First-principles data

DFT-PBEsol run on SiGe in P3m1, neutral germanium on the silicon site (site 2 of 4), 32-atom supercell, Ge-rich conditions finished: E_f = 0.08 eV
DFT-PBE run on A15 Ta3Sb, neutral vacancy on the tantalum sublattice, 32-atom supercell, Sb-rich conditions finished: E_f = 2.14 eV
r2SCAN+D3(BJ) run on HfSnS3Se in P3m1, neutral S vacancy (site 2 of 3), 24-atom cell, from the pure elements finished: E_f = 4.61 eV
PBE+D3(BJ) run on NbMoS2Se2 in P-6m2, neutral vacancy on the molybdenum sublattice, 24-atom simulation cell, with respect to the elemental phases finished: E_f = 5.17 eV
DFT-PBE run on Ba2LaNbO6 in C2/m, neutral oxygen interstitial, 30-atom simulation cell, with respect to the elemental phases finished: E_f = 0.54 eV
DFT-PBEsol run on Au5CuSn6 in C2/m, neutral vacancy on the tin sublattice (next to 4 Au and 2 Cu), 36-atom simulation cell, with respect to the elemental phases finished: E_f = 1.47 eV
DFT-PBEsol run on V2AlC MAX phase in P63/mmc, neutral V vacancy, 32-atom cell, from the pure elements finished: E_f = 4.03 eV
DFT-PBE run on Rb4TiSe4 in P-43m, neutral vacancy on the rubidium sublattice, 36-atom simulation cell, with respect to the elemental phases (remark: doubtful: it includes the strain energy of another functional's geometry) finished: E_f = 2.90 eV
DFT (LDA) run on YSc4N5 in Immm, neutral vacancy on the nitrogen sublattice (site 3 of 3), 30-atom simulation cell, with respect to the elemental phases (remark: doubtful: it includes the strain energy of another functional's geometry) finished: E_f = 3.83 eV
DFT-PBEsol run on NbSi2 in P3_212, neutral vacancy on the silicon sublattice, 27-atom supercell, Si-rich conditions (remark: doubtful: it includes the strain energy of another functional's geometry) finished: E_f = 3.04 eV
DFT-PBEsol run on HfZrWMo3 in R3m, neutral molybdenum on the hafnium site, 24-atom simulation cell, with respect to the elemental phases finished: E_f = 1.74 eV
DFT-PBEsol run on HfTi4N5 in R-3m, neutral titanium on the hafnium site, 40-atom simulation cell, with respect to the elemental phases finished: E_f = -0.28 eV
DFT-PBEsol run on GaAlAsSb in P3m1, neutral Sb interstitial, under -2% of biaxial strain in the (0001) plane (on the ordered crystal's own axes), 36-atom cell, from the pure elements (remark: doubtful: it includes the strain energy of another functional's geometry) finished: E_f = 3.04 eV
DFT-PBE run on Ga3AlP4 in P-4m2, neutral interstitial fluorine atom, 32-atom simulation cell, with respect to the elemental phases finished: E_f = -1.76 eV
LAK run on SnGeSiN4 in Pm, neutral vacancy on the tin sublattice (site 1 of 2), 28-atom simulation cell, with respect to the elemental phases (remark: doubtful: it includes the strain energy of another functional's geometry) finished: E_f = 7.52 eV
DFT-PBEsol run on BiSbTe3, neutral tellurium on the bismuth site in a sheet, 20-atom simulation cell, with respect to the elemental phases finished: E_f = 1.15 eV
SevenNet-0 (machine-learned potential) run on wurtzite BN, neutral interstitial hydrogen atom, 36-atom supercell, B-rich conditions finished: E_f = 1.53 eV
PBE+D3(BJ) run on CdI2-type PtSe2, neutral interstitial hydrogen atom, 27-atom supercell, Pt-rich conditions finished: E_f = 0.88 eV
DFT (r2SCAN) run on Ti3MoAl8 in Imm2, neutral interstitial carbon atom, 24-atom simulation cell, with respect to the elemental phases finished: E_f = 0.07 eV
SevenNet-l3i5 (machine-learned potential) run on CdHgSeTe in Pmm2, neutral vacancy on the selenium sublattice, 32-atom simulation cell, with respect to the elemental phases finished: E_f = 1.92 eV
SevenNet-l3i5 (machine-learned potential) run on WC-type NbN, neutral vacancy on the niobium sublattice, (0001) biaxial strain ε = -0.5%, 36-atom cell, Nb-rich limit finished: E_f = 3.89 eV
DFT-PBE run on ZnSnBi2 in R3m, neutral tin on the bismuth site (next to 1 Sn and 3 Zn), 28-atom simulation cell, with respect to the elemental phases finished: E_f = 0.31 eV
SevenNet-0+D3(BJ) (machine-learned potential) run on WMoS2Se2 in P3m1, neutral sulfur on the molybdenum site, 24-atom simulation cell, with respect to the elemental phases finished: E_f = 4.33 eV
TPSS run on YSc3AlN5 in Cm, neutral yttrium on the scandium site (site 1 of 3), 30-atom simulation cell, with respect to the elemental phases (remark: doubtful: it includes the strain energy of another functional's geometry) finished: E_f = 1.02 eV
DFT (r2SCAN) run on Ga2AlAs3 in P2_1, neutral gallium on the aluminum site, 24-atom simulation cell, with respect to the elemental phases finished: E_f = 0.36 eV
DFT (LDA) run on Al2Cu in P-3m1, neutral vacancy on the copper sublattice, 27-atom supercell, Al-rich conditions (remark: doubtful: it includes the strain energy of another functional's geometry) finished: E_f = 0.68 eV
DFT-PBE run on ZnTe in I-4m2, neutral Zn vacancy, under -1% of biaxial strain in the (001) plane, 32-atom cell, Te-rich finished: E_f = 1.10 eV
DFT (LDA) run on SnSi3Ge4 in Pm, neutral germanium on the silicon site (next to 1 Ge and 3 Si), 32-atom simulation cell, with respect to the elemental phases (remark: doubtful: it includes the strain energy of another functional's geometry) finished: E_f = -0.12 eV
DFT-PBEsol run on CuAlCr4S8 in I-4m2, neutral Cu-on-S antisite (next to 1 Al and 3 Cr), 28-atom cell, from the pure elements (remark: doubtful: it includes the strain energy of another functional's geometry) finished: E_f = 3.86 eV
MACE-MPA-0+D3(BJ) (machine-learned potential) run on W2S3Se in P3m1, neutral tungsten interstitial, in-plane strain: +1% biaxial, plane: (0001), cell size: 24 atoms, μi = μi(pure element) (remark: doubtful: the cells may differ in a second way, such as a distortion that only some of them made, so their differences needn't come from the stated change) finished: E_f = 2.86 eV
DFT-PBE run on Sr2FeH6 in Fm-3m, neutral vacancy on the iron sublattice, 36-atom simulation cell, with respect to the elemental phases finished: E_f = 4.35 eV
r2SCAN+rVV10 run on Si2GeSn in P-4m2, neutral silicon on the germanium site, 32-atom simulation cell, with respect to the elemental phases (remark: doubtful: it includes the strain energy of another functional's geometry) finished: E_f = 0.06 eV